| Crystal | Case | Functional | Remark | Segregation energy at the preferred site with respect to the substitutional position in bulk Ru (negative = exothermic) [eV] |
|---|---|---|---|---|
| hcp-Ru STGB (11-22)[1-100] with Co solute | solute coverage of one atom per 0.95 nm² | r2SCAN | this method missed its lab check | -0.16 |